Within RPBE//r²SCAN+rVV10, the reaction O-SiH2(NEt2)* + O3 → O-SiH2(NEtCHMe-OOOH)* (oxidant's insertion; following O-H* + SiH2(NEt2)2 → O-SiH2(NEt2)* + HNEt2; the grafted Si is bonded to one O of the surface) on α-cristobalite SiO2(101) with 4.9 single silanols per nm² (1.63 nm² cell) (remark: not checked against measurements; one determinant describes ozone poorly; other bonds change too) is found to have an Ea, largest rise from a local minimum to a saddle point of 0.12 eV, an energy of the transition state above the separated reactants of 0.09 eV and a barrier for the reverse reaction of 1.61 eV. O on S's site in stibnite Sb2S3 (Pnma) (on the 4c site with 3 Sb neighbours at a mean 2.63 Å, with the pure elements as reservoirs) was studied in rev-vdW-DF2 with HSE06 band edges (remark: a lower state may be missing; not checked against measurements), where its formation energy for EF in the middle of the band gap equals -1.19 eV and its thermodynamically stable charge state at EF = E_VBM + Eg/2 equals 0.00 e. Within LAK on r²SCAN geometries, heavily zirconium-doped GaN (P63mc, 6.25% of the gallium replaced, 2.7×10²¹ dopant atoms/cm³) (neutral dopants arranged periodically, fixed undoped r2SCAN cell, without spin-orbit interaction) (remark: not checked against measurements; one dopant per cell can't show mixed charge states; dopant states pin the Fermi level, so the carrier count is an estimate) is found to have a number of conduction electrons per impurity atom of 0.62. C replacing As complexed with a vacancy on the As sublattice in GaAs (-1 charge state, S = 1/2, symmetry close to C1) was studied in r²SCAN on HSE06 geometries (remark: this charge is never the stable one), where its sum of As atomic spin populations equals 0.35 electrons, its sum of C atomic spin populations equals 0.00 electrons and its sum of Ga atomic spin populations equals 0.65 electrons. Within HSE06 on r²SCAN geometries, an O atom (bonded to 2 Ga and 1 Zn; 1.76 Å from the defect) at interstitial H (charge +1; as a hydroxyl; nearest metals Zn at 2.4 Å, Zn at 2.6 Å, Ga at 2.6 Å, In at 2.8 Å and Ga at 2.8 Å) in amorphous In-Ga-Zn oxide (In:Ga:Zn = 1:1:2) (remark: such values missed their lab check; a learned potential made the glass) is found to have a ¹⁷O NMR quadrupolar coupling parameter C_Q of 4.01 MHz. Within HSE06 + Boltzmann transport with a constant mean free path, Lu7Pd2Te2 (Imm2, orthorhombic) (after r2SCAN structural relaxation, unit cell with a < c < b) (remark: the same calculation in r2SCAN missed its lab check; so anisotropic that a polycrystal's value can lie far from the mean) is found to have an ordinary low-field Hall coefficient RH for B ∥ a at 295 K (negative for electrons) of 2.00 ×10⁻¹⁰ m³/C, a 295 K ordinary Hall coeff. (low field, B along b, − for electrons, + for holes) of -7.21 ×10⁻¹⁰ m³/C, an ordinary part of the weak-field Hall coefficient at 295 K for H//c (RH < 0 if electron-like) of -4.94 ×10⁻¹⁰ m³/C and an orientationally averaged weak-field ordinary Hall coefficient at 295 K of -3.38 ×10⁻¹⁰ m³/C. Within ωB97M-V/SMD//B3LYP-D4, the fourth intermediate in the aqueous cleavage of the Ge-O bond of Ge(OH)F2-OSiH3 (a cluster model of SiGe's oxide) by water (3 further explicit waters, in pure water, associative path; at this point: adduct) is found to have a Wiberg bond index of the Ge–O bond to the leaving group of 0.33, an IAO charge on the central Ge atom of 1.78 e and a net atomic charge of the leaving O from IAO population analysis of -0.83 e. Within HSE06 on r²SCAN geometries, Si (P63/mmc, hexagonal) (hexagonal-diamond structure, in shear on (0001) along [2-1-10], other stresses relaxed) (remark: on a coarse k-mesh that may miss the band edges) is found to have a bandgap at the r2SCAN peak stress of 0.00 eV. Within binary-encounter-Bethe (BEB) theory on G0W0 levels//ωB97X-D3(BJ), gaseous Ir(PF3)3 (name: tris(trifluorophosphine)iridium) (remark: not checked against measurements) is found to have an electron-impact total ionization cross section (TICS) at 50 eV of 20.6 Å², an electron-impact total ionization cross section (TICS) at 70 eV of 23.3 Å², an electron-impact total ionization cross section (TICS) at 100 eV of 24.2 Å², an electron-impact total ionization cross section (TICS) at 200 eV of 21.3 Å², an electron-impact total ionization cross section (TICS) at 500 eV of 13.7 Å² and an electron-impact total ionization cross section (TICS) at 1000 eV of 8.62 Å². Within PBEsol on HSE06 geometries, Sc replacing Hf complexed with a vacancy on the O sublattice in ordered Hf0.5Zr0.5O2 (Pc, monoclinic) (polar orthorhombic phase, Hf and Zr in alternate (001) planes, charge 0, spin 1/2, on the O site with 2 Hf and 1 Zr at a mean 2.11 Å, about C1 symmetry, nucleus: Zr with 6 O at 2.02 to 2.22 Å, with the most spin) (remark: the isotropic part lacks core polarization) is found to have a ⁹¹Zr anisotropic hyperfine coupling constant b (A∥ = a + 2b) of -10.6 MHz. An ordered monolayer of the carboxylic acid C7H6O2 (R-COOH → RCOO* + H*, R = phenyl, H* on a surface anion) on bare rutile SnO2(110) was studied in r²SCAN+rVV10 on rev-vdW-DF2 geometries (remark: this kind of calculation missed its lab check; sensitive to the slab's thickness), where its coverage Γ of lowest E per molecule (tested at 2.33, 3.11 and 4.66) equals 2.33 molecules/nm². an isolated Mg adatom on H-terminated 4H-SiC(0001) (one H per topmost Si) was studied in r²SCAN+rVV10 (remark: this method missed its lab check on metal adatoms), where its energy of adsorption from the free atom (negative for stable adsorption) equals -0.102 eV. The etch step (*N)2(*NH)Si(OH) + H2O(g) + NH3(g) → (*N)(*NH)Si(OH)2 + *NH + NH3(g) (H2O breaking the Si-N back bond (to *N), with NH3 as the proton's relay) on β-Si3N4(0001) with 6.0 × 10¹⁴ NH2/cm² and 6.0 × 10¹⁴ NH/cm² (computational cell spanning 1.50 nm² in the surface plane) was studied in r²SCAN+rVV10, where its calculated gap between the highest occupied and lowest unoccupied levels of the thin slab before reaction, including surface states equals 3.91 eV and its calculated electronic gap of the thin product slab (surface states included, no gas-phase products present) equals 3.68 eV. subsurface P_i beneath Co/Si-terminated CoSi2(110) (P areal density 1.2 nm⁻², energetically preferred site in the top 2.15 Å of the solid) was studied in BEEF-vdW on rescaled rev-vdW-DF2 geometries (remark: the same calculation in rev-vdW-DF2 missed its lab check on pure metals), where its phosphorus absorption energy (gas reference: PH3 minus 3/2 H2, negative for exothermic uptake) equals 2.25 eV and its energy with respect to surface-adsorbed P equals 3.23 eV. Ga on Si's site in RhSi (Pnma) was studied in PBEsol on r²SCAN geometries (remark: not checked against measurements), where its defect formation energy of dissolved Ga, chemical potentials fixed by bulk Ga and bulk Si equals 0.73 eV. Ge(100) slab with I surface coverage of 12.5 atoms per square nanometre, built from the bare p(2×2) surface with buckled dimers (simulation cell with a 1.28 nm² cross-section parallel to the surface) was studied in HSE06//r²SCAN+rVV10 (remark: a lower structure may exist; a rebuilt layer, which a real surface needn't reach; r2SCAN+rVV10 missed its lab check on level shifts), where its valence band edge of the top half of the slab, referenced to the vacuum level equals -6.01 eV and its lowest unoccupied eigenvalue of the upper half of the slab, aligned to the vacuum level equals -5.10 eV. a single F atom on free-standing monolayer 1H-WS2 with two S vacancies, one per face, as close together as possible (in its as-landed position) was studied in rev-vdW-DF2 on r²SCAN+rVV10 geometries, where its total spin magnetic moment equals 1 μ_B. amorphous Ta50N32O18 with one Ta atom replaced by Pt (arithmetic mean over sites) was studied in r2SCAN (remark: not checked against measurements; a learned potential made the glass; other atoms move most in some hops; sites were chosen for an easy hop of the host's atom), where its vacancy exchange barrier with a neighboring Ta vacancy equals 2.99 eV. Within PBE0-D3(BJ) on r²SCAN+rVV10 geometries, the reaction Te-O + NH3 → Te-NH2 + H-O of one molecule with one Te-O bond in TeO2 in the amorphous state (attack at the Te of one TeO4 unit, 2.12 Å bond picked for low final-state energy, leaving O shared by 2 Te with a bridging angle of 141°) (remark: a learned potential made the glass) is found to have a calculated supercell bandgap at the Γ point prior to insertion of the molecule of 4.68 eV, a calculated reactant-state energy gap of the cell at the Gamma point (molecule alongside) of 4.44 eV and a calculated band gap Eg of the simulation cell (Γ point, product) of 4.60 eV. O_i near the a-HfO2/a-InGa3Zn2O8 interface (0.1 Å from interface 2 inside amorphous HfO2, coordinated by 1 Hf + 2 O in the +2 charge state and by 2 Hf + 1 In in the -2 state) was studied in HSE06 (remark: one site in one model; a metastable level; not converged with the cell's size; this method missed its lab check; includes rebonding), where its vertical trap level ET − EV(a-InGa3Zn2O8) for charge -1 → -2 equals 3.53 eV, its reorganization energy in the final charge state, q = -1 → -2 equals 2.09 eV and its total mass-weighted displacement, -1/-2 equals 22.6 amu^½ Å. Vanadium replacing Zn in ZnO (charge +1, spin 1, about C3v symmetry, nucleus: V with 4 O at 1.91 to 1.92 Å, part of the defect and with the most spin) was studied in DD-PBE0 on HSE06 geometries (remark: not checked against measurements), where its eQV_zz/h (⁵¹V) equals 0.00 MHz. Cd replacing N in TiAlN2 (I41/amd, tetragonal) (chemically ordered alloy) was studied in RPBE on r²SCAN geometries (remark: not checked against measurements), where its defect formation energy of dissolved Cd, chemical potentials set by bulk Cd and N2 equals 11.55 eV. the aqueous cleavage of the In-O bond of In(OH)2(H2O)-OSn(OH)3 (a cluster model of an oxide of In, Ga, Zn or Sn, such as IGZO or ITO) by HF (3 further explicit waters, etchant at 1 mol/L, a path on which the metal first binds the new group) was studied in ωB97M-V/C-PCM//B3LYP-D4 (remark: this method missed its lab check; includes the metal's uptake of water; the metal may hold too few waters; forms with a further bridge, which can be much lower, were left out), where its Gibbs free energy of the reactant complex relative to the separated reactants at 25 °C equals -102.8 kJ mol⁻¹, its first transition-state Gibbs energy referenced to infinitely separated reactants (indium–fluorine bond formation and 2 hydrogen transfers, 25 °C) equals -84.5 kJ mol⁻¹ and its ΔG‡(TS2) with respect to the separated reactants for In–O bond scission at 25 °C equals -94.3 kJ mol⁻¹. Within LDA, an anatase-phase TiO2/GeO2 superlattice with (100) interfaces (2 and 1 cation planes in turn, stress-free, space group Imma, the ideal anatase cell's axes) (remark: not checked against measurements) is found to have a lattice parameter a of 3.698 Å, a lattice parameter b of 3.742 Å, a c-axis length of 9.390 Å and a cell volume divided by the number of formula units of 32.48 Å3.